Calculated properties

| Formula | Symmetry | Case | Theory | Result |
|---|---|---|---|---|
| B19 WIr | Pmma | - | HSE06 | ΔHf -0.33 eV per atom |
| AlGa6N2As5 | #8 | -3.6% uniaxial strain along [010] | HSE06 | first-shell Ga bond distance (max.) 2.442 Å; average lateral strain 0.845 % |